First-principles data

We ran PBEsol on Na2ZnSiTe4 [I-4] and found that its m_e* is 1.40 m_0.
When ScCu4In [F-43m] is calculated with OFR2, the atomic volume is 14 Å³/atom.
We ran PBEsol on Si3As4 [Fd-3m] and found that its atomic volume is 20 Å³/atom.
We ran PET-OMAD-S (machine-learned potential) on Mg2SnSiN4 [I-4] and found that its atomic volume is 12 Å³/atom.